Simulation summary

In2GaAlSbAs2P (Cm) / rMS-RPBEl / ΔE_mix vs. Cm In2GaAlAs3P and Cm In2GaAlSb3P 20.52 meV/atom
In2GaAlSb2AsP (Cm) / WC (remark: doubtful: it includes the strain energy of another functional's geometry) / ΔE_mix vs. Cm In2GaAlAs3P and Cm In2GaAlSb3P -0.290 meV/atom